Q: What does r2SCAN+U give for In7V8WO28 in C2?
A: The magnetic moment is 0.25 μB/atom.

Q: What does r2SCAN give for Zn2InGaO5 in P63/mmc?
A: The magnetic moment is 0.00 μB/atom.

Q: What does r2SCAN give for rhombohedral tin monotelluride?
A: The magnetic moment is 0.00 μB/atom.

Task: estimate the r2SCAN result for Co2Ga3 in P-3m1.
Answer: V/N 13.5 Å^3/atom

Task: estimate the r2SCAN result for the (101) facet of BaZnBi2 in I4/mmm.
Answer: γ_surf 0.42 J m⁻²

Task: estimate the r2SCAN result for NiRhAl2 in P4/mmm.
Answer: magnetic moment 0.00 μB/atom

Q: What does G0W0 from r2SCAN give for α-elemental boron in R-3m?
A: The calculated E_g^G₀W₀ is 2.11 eV.
In experiments on B (phase not stated), the band gap is 1.5 eV (300 K).

Task: estimate the r2SCAN+U result for SmCrGeO5 in Pbam.
Answer: V/N 11.4 Å^3/atom

Task: estimate the r2SCAN+rVV10 result for Sr2Mg2P3 in C2/m.
Answer: mass density 3.15 g/cm^3, decomposition energy ΔE_d (compound minus competing phases) 28 meV/atom and energy of cohesion 3.75 eV atom⁻¹

Q: What does HSE06 give for BiSc6Te3 in P21/m?
A: The calculated energy band gap is 0.00 eV.

Q: What does r2SCAN give for Ra7Co6O19 in C2/m?
A: The mass density is 8.34 g/cm^3, the decomposition energy ΔE_d (compound minus competing phases) is 63 meV/atom and the energy of cohesion is 4.86 eV atom⁻¹.

Task: estimate the r2SCAN+rVV10 result for a neutral Zn vacancy defect in lithium tetraiodozincate (Li2ZnI4) in Pnma (Zn-rich growth conditions).
Answer: energy of formation 3.45 eV

Task: estimate the r2SCAN+rVV10 result for Hf4Cd2N in Fd-3m.
Answer: compression modulus 146 GPa

Q: What does TASK give for Cu2InGaTe4 in I-4?
A: The calculated E_g,dir^TASK − E_g,fund^TASK is 0.00 eV.

Q: What does r2SCAN give for Zr8O2N3 in C2/m?
A: The magnetic moment is 0.00 μB/atom.

Q: What does HSE06 give for calcium scandium oxide (CaSc2O4) in Fd-3m?
A: The E_f is -3.53 eV atom⁻¹.

Task: estimate the r2SCAN result for La2NiGaSi2 in Imm2.
Answer: elongation of the Wulff polyhedron 1.14, equilibrium crystal shape (ECS) flatness 1.029, weighted surface energy γ̄ (Wulff shape) 1.12 J m⁻², energy of formation for a particle 5 nanometres in size -0.596 eV atom⁻¹ and Wulff crystal sphericity 0.93

Q: What does RPBE give for the (11-23) surface of ZnSnBiAs in R3m?
A: The γ_surf is 0.21 J m⁻².

Q: What does r2SCAN give for a neutral Au vacancy defect in NaAuIn2 in Cmcm?
A: The vacancy-induced change in total magnetic moment is 0.00 Bohr magnetons.

Q: What does the study of a defect (r2SCAN, along one configuration coordinate) give for Cu on the Al site in ordered In0.5Al0.5P in P-4m2?
A: The defect luminescence FWHM at 300 K is 0.21 eV and the defect Huang-Rhys factor S is 5.1.

Q: What does HSE06 give for erbium(III) selenite (Er2(SeO3)3) in P-1 (remark: 4f levels left out)?
A: The calculated direct band gap is 5.50 eV and the calculated E_g (with SOC) is 5.47 eV.

Task: estimate the HSE06 result for Mg4HgSe5 in P3m1.
Answer: calculated direct band gap 1.52 eV

Q: What does r2SCAN give for ordered Zr0.8Ti0.2N in I4/m?
A: The V/N is 11.6 Å^3/atom.

Task: estimate the r2SCAN, against HSE06's band edges result for Ni at an interstitial site in BeZnSi2P4 in I-4.
Answer: donor level below the CBM 1.59 eV and deepest defect level measured from the nearest band edge 0.38 eV